Calculated properties

[PBEsol on rescaled r2SCAN geometries] nickel monosilicide [Pnma, No. 62], freestanding 0.67 nm thick membrane with (010) surface orientation, made, thickness: 4 atomic layers, adsorbate: H (ordered, top side only), coverage: 3.5 atoms/nm² (remark: not checked against measurements): E_ads per H atom (vs. ½ H₂, negative = exothermic, ZPE excluded) = -0.46 eV
[LAK on r2SCAN geometries] non-crystalline In–Ga–Zn oxide with [In]:[Ga]:[Zn] = 1:1:2, O atom (bonded to 1 In, 1 Ga and 1 Zn; 2.97 Å from the defect) at an O vacancy holding one H (charge +1; as H on metal; the missing O was bonded to 1 In, 1 Ga and 2 Zn; nearest metals Zn at 1.9 Å, Zn at 1.9 Å, In at 2.3 Å, Ga at 2.9 Å and Ga at 3.6 Å) (remark: such values missed their lab check; a learned potential made the glass): oxygen-17 quadrupolar coupling C_Q = 3.72 MHz
[PBEsol (partly with r2SCAN force constants) + T-matrix and Boltzmann transport] cubic indium phosphide [F4̄3m, No. 216], point defect Ta_{In}, neutral charge state, spin moment 2 μB, defect density 1×10²⁰ cm⁻³ (remark: the same calculation in r2SCAN missed its lab check; leaves out scattering by the defect's spin or reorientation; from a small supercell, whose images affect the defect strongly): κL (300 K, defect mass perturbation only) = 29.1 W/(m·K), phonon thermal conductivity at 300 K with defect-induced force-constant changes but no mass difference = 30.2 W/(m·K)
[PBE0-D3(BJ)//ωB97X-D3(BJ)] gas-phase ion-pair formation e⁻ + MoMe(CO)2 → Mo(CO)2⁺ + CH3⁻ + e⁻ (remark: not checked against measurements): thermodynamic energy threshold E_thr at 0 K = 9.67 eV
[r2SCAN meta-GGA] underdense amorphous InGaZnO₄ of density 5.53 g/cm³, O atom (bonded to 2 In, 1 Ga and 1 Zn; to 1 In, 1 Ga and 1 Zn without the defect; 2.55 Å from the defect) at an O vacancy (charge +2; the missing O was bonded to 1 In, 1 Ga and 2 Zn; nearest metals Ga at 2.4 Å, In at 2.5 Å, Zn at 2.5 Å, Zn at 2.8 Å and Ga at 3.2 Å) (remark: not checked against measurements; a learned potential made the glass; without the cell's charged background, about 0.2 eV higher per unit of positive charge; with the core hole its sign may differ): initial-state O 1s core-level binding energy shift relative to the O average in the defect-free film = -0.11 eV, change in the atom's initial-state O 1s binding energy on introducing the defect = 0.55 eV
[r2SCAN+rVV10] polar orthorhombic (space group No. 29) ZrO₂ co-substituted with Y (6.25% of cation sites) and Sc (6.25% of cation sites) plus compensating O-site vacancies (3.12% of O sites), stress-free cell, one SQS of composition Zr₂₈Y₂Sc₂O₆₂, uniform +P to -P reversal, polar ↔ spacer layers (remark: a more distorted form of the stress-free polar phase is lower): transition-state cell volume normalized per cation site = 34.14 Å3, theoretical bandgap (at the transition state) = 4.2 eV
[PBEsol ΔSCF on r2SCAN+rVV10 geometries] fluorinated α-Al2O3(0001), with 5.1 terminal F and 5.1 bridging F per nm², surface Al atom (bonded to 5 O and F; 3.2 Å below the surface's top heavy atom; one of 14 alike) (remark: its lab check passed, but had no case like this; its calibration, in a metal, may not carry over): Al 2p3/2 binding energy (referenced to the vacuum level, calibrated to one measured line) = 82.21 eV
[ωB97M-V/SMD//B3LYP-D4] the aqueous oxidation of the Si-Si bond of Si(SiH3)F2-SiH3 (a cluster model of silicon) by HOCl, 3 further explicit waters, etchant at 1 mol/L, multistep oxidation (remark: this method missed its lab check): electronic energy of the pre-reaction complex with respect to the separated reactants = -33.8 kJ mol⁻¹, relative electronic energy of TS1 (Si–O formation and H transfer, separated reactants set to zero) = -16.4 kJ mol⁻¹, Eel(adduct intermediate) − Eel(separated reactants) = -25.2 kJ mol⁻¹, electronic energy of the second transition state relative to the separated reactants (Si-O forms, Si-Si breaks and O-Cl breaks) = 5.1 kJ/mol, electronic energy of the product complex relative to the isolated reactants = -531.2 kJ mol⁻¹
[r2SCAN+rVV10] clean Ru(0001), band of the symmetric Ru-N stretch of NH bonded to N and two Ru (mixed with the skeletal bend at NH bonded to N and two Ru; skeletal bend at Ru bonded to N and 9 Ru; one mode per cell) at the reacting site after the step N2H4 → NHNH2* + H* (N2H4 dissociates at a bond to H), 1.0 nm² supercell (remark: such values missed their lab check in r2SCAN+rVV10; the product may have lower forms): ω_harm = 501 cm⁻¹, harmonic wavenumber ν̃ of the deuterated analogue (D instead of H) = 466 cm⁻¹
[r2SCAN meta-GGA] cadmium sulfide [P6₃mc, No. 186], copper interstitial at the I2 intrinsic stacking fault on the (0001) plane, in the q = +1 charge state: net atomic charge of Cu from Bader analysis, lowest-energy site in the fault = 0.45 e, nearest-neighbor distance of Cu at the most stable fault site = 2.32 Å, Q_Bader(Cu), far from the fault = 0.44 e, shortest interatomic distance to Cu at a site far from the fault = 2.31 Å
[optB88-vdW//rev-vdW-DF2] the reaction NH3* + Cl* → NH2* + HCl* on Si-terminated ZrSi2(021) (axes c < a < b) (remark: not checked against measurements): ΔEr (each adsorbed species calculated separately) = 0.92 eV
[rev-vdW-DF2//r2SCAN+rVV10] adsorbed CO₂ on Si(111):CH₃ with every surface Si site bearing one CH₃, coverage 0.87 per nm², reacted: C2H3O2 (with CH3 from the surface, on Si) (remark: not checked against measurements; other products may be lower): adsorption energy of the reacted state relative to the gas-phase molecule (negative if exothermic) = -0.53 eV
[r2SCAN ΔSCF on r2SCAN+rVV10 geometries] clean W(110), C atom (in C10H9ClHf; bonded to H, 2 C and Hf; one of 7 alike) of reacted HfCp2Cl2 (split into C10H9ClHf (on W), H (on W) and Cl (on W)), surface concentration Γ = 0.88 nm⁻² (remark: its lab check passed, but had no case like this; other products may be lower; a charge-transfer final state, so the main line may lie higher): C 1s binding energy (referenced to the Fermi level, calibrated to one measured line) = 285.04 eV
[RPBE//rev-vdW-DF2] CNH* → NH* + C* on the Si-terminated C49-TiSi₂(021) surface (a < c < b): activation energy from the adsorbed reactant = 0.76 eV
[transition-state theory on optB88-vdW//r2SCAN+rVV10] amorphous SiO2 with 4.1 OH per nm², dimethylbis(methylcyclopentadienyl)hafnium adsorbed on a full inhibitor layer of bis(dimethylamino)dimethylsilane (bound by SiMe2(NMe2)2 + H* → SiC4H12N* + C2H7N; 2.1 per nm²), 1.45 nm² cell, gas at 10 Pa (remark: not checked against measurements; one patch of a glass that a learned potential made; the slab has a lower form; with estimated vibrations): log10(equilibrium coverage) of the molecularly adsorbed species at 250 °C, as a fraction of sites and with reactions neglected = -3.7
[scalar-relativistic r2SCAN] isolated neutral Rb–Cd diatomic system, lowest electronic state identified: splitting between the two lowest-energy electron configurations found (R = 0.35 Å) = 0.22 eV, splitting between the two lowest-energy electron configurations found (R = 0.4 Å) = 0.07 eV, splitting between the two lowest-energy electron configurations found (R = 0.5 Å) = 0.40 eV, splitting between the two lowest-energy electron configurations found (R = 0.6 Å) = 0.12 eV, splitting between the two lowest-energy electron configurations found (R = 0.7 Å) = 0.44 eV, splitting between the two lowest-energy electron configurations found (R = 0.8 Å) = 0.41 eV
[PBEsol ΔSCF on HSE06 geometries] Al₂O₃-covered Al₀.₂₅Ga₀.₇₅N(0001), Ga atom (bonded to 3 N at 2.02 to 2.04 Å and 1 Al at 2.61 Å; 1.5 Å from the defect's centre; 0.7 Å into the Al0.25Ga0.75N from the interface at the Ga face (0001) of Al0.25Ga0.75N) at an O vacancy (charge 0; 0.8 Å into the amorphous Al2O3 from the interface at the Ga face (0001) of Al0.25Ga0.75N) in a stack (remark: atoms' shifts narrowly missed their lab check; one small model of the interface; the glass has partly ordered): Ga 2p XPS chemical shift relative to the average binding energy inside defect-free Al₀.₂₅Ga₀.₇₅N = -0.51 eV, initial-state part of ΔEB(Ga 2p) w.r.t. the mean EB of interior sites in Al₀.₂₅Ga₀.₇₅N with the defect absent = -0.29 eV, final-state contribution to the Ga 2p binding-energy shift relative to the mean line inside defect-free Al₀.₂₅Ga₀.₇₅N = -0.22 eV
[ωB97M-V/SMD//B3LYP-D4] the third transition state in the aqueous cleavage of the Si-O bond of Si(OSiH3)2F-OSiH3 (a cluster model of SiO2) by water (helped by F⁻), 3 further explicit waters, etchant at 1 mol/L, associative path; at this point: Si-O breaks and H transfer: Wiberg index of the scissile Si–O bond to the leaving group = 0.37, q_IAO(central Si) = 1.91 e, IAO partial charge of the leaving oxygen atom = -0.90 e
[r2SCAN meta-GGA] H interstitial in an amorphous In-Ga mixed oxide (In:Ga = 1:1 by moles of metal), 180-atom supercell, sample 4, EF at the CBM, referenced to ½H₂ (remark: a learned potential made the glass; the activation energy is too high, to judge by measurements): combined formation (lowest) and long-range migration energy, E_f + Eb, in the +1 charge state = 0.08 eV
[rev-vdW-DF2] surface reaction Ir(CO)₂(a) → Ir(CO)(a) + CO(a) over Si-terminated IrSi(011) (axes b < a < c) (remark: this method missed its lab check; the barrier may be too low, as DFT didn't follow the whole path): activation energy from the adsorbed reactant = 1.22 eV
[RPBE-D3//r2SCAN+rVV10] GaMe3 adsorbed on fluorinated bixbyite Y2O3(111), with 3.1 bridging F per nm², coverage 0.52 per nm², intact (remark: not checked against measurements): E_slab+ads − E_slab − E_ads,free = -1.35 eV
[transition-state theory on r2SCAN+rVV10 (no better than guessing on published processes)] clean Cu(111) vs. SiOCH modelled as methylated a-SiO₂ with 2.8 Si-CH₃/nm² and 1.4 OH/nm², initial uptake of RuO4 after the inhibitor hexanethiol (100 Pa; a full layer wherever it stays), precursor gas at 10 Pa (remark: this method missed its lab check on sticking probabilities; first steps on ideal surfaces, not a film's selectivity; one patch of a glass that a learned potential made; the slab may have a lower form; this approach missed its lab check on selectivity; uptake on Cu(111) is rough; uptake on SiOCH may be too low): log10 of the relative uptake rate on Cu(111) versus SiOCH at 150 °C = -0.2, log10 of the relative uptake rate on Cu(111) versus SiOCH at 250 °C = 0.0
[RPBE on rescaled PBEsol geometries] TiN [Fm-3m], (9 -1 1) surface, unreconstructed, vicinal to (100), lowest-energy edge termination in PBEsol at midway chemical potentials, whose least coordinated atom is N with 3 neighbours, with 0.5 more N atoms per period than the crystal and its terraces would have (remark: not checked against measurements): γ_surf (chemical potentials midway between the pure elements' limits) = 1.4 J/m2
[rev-vdW-DF2] MoOI₃ on Si-terminated Mo₃Si(110): shortest Mo-Si distance (adsorbate Mo, surface Si) = 2.46 Å, d_min(Mo_ads-Mo_surf) = 2.68 Å, shortest I-Si distance (adsorbate I, surface Si) = 2.83 Å, shortest I-Mo distance (adsorbate I, surface Mo) = 2.92 Å, shortest O-Si distance (adsorbate O, surface Si) = 1.73 Å, shortest O-Mo distance (adsorbate O, surface Mo) = 2.16 Å
[r2SCAN meta-GGA] wurtzite zinc oxide, point defect Se_{O}, in the q = 0 charge state (remark: such values missed their lab check, which had only other elements): Zn 2p BE(defective) − BE(pristine), initial state only, 3-atom mean for the lower-valued of 2 kinds of site at 2.3 Å from the defect centre = 0.49 eV, Zn 2p BE(defective) − BE(pristine), initial state only, single atom, higher-valued of 2 kinds of site at 2.3 Å from the defect centre = 0.52 eV, ΔEB(Zn 2p) w.r.t. perfect bulk (initial-state approx., 1 atom, 3.2 Å from defect center) = 0.07 eV
[ωB97M-V/C-PCM//B3LYP-D4] In–O bond cleavage in the indium silicate cluster model [In(OH)₃–OSi(OH)₃]⁻ by aqueous HCl, explicit solvation by 3 extra waters, 1 molar etchant in preassociated form, bond from metal to entering group formed first (remark: this method missed its lab check; the metal has fewer neighbors than in many solids, so may react far more easily than its film; the metal may hold too few waters; ωB97M-V's barriers on metals are below measured ones; forms with a further bridge, which can be much lower, were left out): Gibbs free energy of activation ΔG‡ at 25 °C for the greatest climb from the reactants or any previously reached minimum = 37.2 kJ mol⁻¹, log10 of the Eyring rate constant per bond (s⁻¹) at 25 °C and 1 M preassociated etchant = 6.3
[PBEsol ΔSCF on HSE06 geometries] amorphous HfO2 on amorphous InGaZn4O7, O atom (bonded to 1 H at 0.97 Å, 1 Zn at 1.98 Å and 1 Hf at 2.24 Å; bonded to the added H; 1.2 Å into the amorphous InGaZn4O7 from the interface) at an O vacancy with added NH (charge +4; 0.4 Å into the amorphous InGaZn4O7 from the interface) in a stack (remark: atoms' shifts narrowly missed their lab check; one small model of the interface; includes a wider rearrangement of the stack; atoms move off their sites; the passivant doesn't stay bonded at the defect): O 1s BE shift (reference: mean peak position inside the amorphous InGaZn₄O₇, defect absent) = 2.01 eV, initial-state component of the O 1s binding-energy shift, referenced to the average peak position inside the pristine a-InGaZn₄O₇ = 1.24 eV, ΔBE(O 1s), final-state component, w.r.t. avg. BE inside defect-free a-InGaZn₄O₇ = 0.77 eV
[r2SCAN on r2SCAN+rVV10 geometries] clean Co(0001), Si atom (in C3H7ClSi; bonded to C and Cl, and to 2 Co of the surface) of reacted Si(nPr)Cl3 (split into C3H7ClSi (on Co) and 2 × Cl (on Co)), surface concentration Γ = 1.19 nm⁻² (remark: other products may be lower): ground-state partial charge on Si from Bader analysis = 1.58 e, final-state partial charge on Si from Bader analysis, including the charge of the core hole = 0.58 e, change in adsorbate Bader electron population from the ground state to the core-hole state (overestimates electron transfer) = 1.46
[harmonic transition-state theory on rev-vdW-DF2] CH₃I* → CH₃* + I* on the Si-terminated tetragonal WSi₂(112) surface (remark: this method missed its lab check on barriers): log10 of the rate constant of the forward reaction in s⁻¹ at 200 °C = 8.1, log10 of the rate constant of the forward reaction in s⁻¹ at 300 °C = 8.8, log10 of the rate constant of the forward reaction in s⁻¹ at 400 °C = 9.3, log10 of the reverse rate constant in s⁻¹ at 300 °C, per site at unit coverages = -9.7, log10 of the probability of reaction per surface impingement from the gas at 300 °C = -1.8
[HSE06 hybrid DFT] polar orthorhombic (Pca21) ZrO2 with Ce on 12.5% of the cation sites, with the dopants filling adjacent cation planes in turn, normal to the polar phase's b axis, stress-free, Zr28Ce4O64 cell, single domain, axis 1 the long one and 3 along the polarization as counted from fluorite (remark: not checked against measurements): 33 component of the piezoelectric stress tensor e = -1.57 C/m2, 31 component of the piezoelectric stress tensor e = -1.81 C/m2, 32 component of the piezoelectric stress tensor e = -1.63 C/m2, 15 component of the piezoelectric stress tensor e = -0.27 C/m2, 24 component of the piezoelectric stress tensor e = 0.66 C/m2
[RPBE ΔSCF on r2SCAN+rVV10 geometries] clean Mo(110), O atom (bonded to C, and to 2 Mo of the surface; one of 2 alike) of intact adsorbed CO2, surface concentration Γ = 0.89 nm⁻² (remark: at best metastable, as a reacted form is lower): O 1s binding energy (referenced to the Fermi level, calibrated to one measured line) = 531.05 eV
[B3LYP-D4/C-PCM] second intermediate in the aqueous cleavage of the Si-N bond of SiF3-N(SiH3)2 (a cluster model of silicon nitride) by NH2OH (by its O), 3 further explicit waters, etchant at 1 mol/L, associative path; at this point: adduct: Si–N distance to the leaving group = 1.988 Å, length of the new Si-O bond = 1.642 Å, entering group–reaction centre–leaving group bond angle = 88 °